First-principles data

ScPt2Si (Cmcm)
functional: r2SCAN
rms displacement along one axis at 0 K (Sc): 0.045 Å
rms displacement along one axis at 0 K (Pt): 0.031 Å
rms displacement along one axis at 0 K (Si): 0.045 Å

SbP5 (Cm), at 600 K
functional: r²SCAN+rVV10
median speed (heat carriers along the worst direction): 0.78 km/s
median lifetime (heat carriers along the worst direction): 3.6 ps

BaY2Si2O7F2 (P-1)
functional: r2SCAN
strongest Raman line: 365 cm-1
strongest Raman line percent of area: 8
strongest Raman line efficiency: 11 ×10⁻⁹ per cm per sr
total Raman efficiency: 130 ×10⁻⁹ per cm per sr
mean electronic permittivity: 3.01

MgB2O4 (C2/c), electrons
functional: r²SCAN with spin–orbit coupling
Seebeck coefficient at 900 K (doping 1e+18 per cm³): -570 μV/K
Seebeck coefficient at 900 K (doping 1e+19 per cm³): -373 μV/K
Seebeck coefficient at 900 K (doping 1e+20 per cm³): -187 μV/K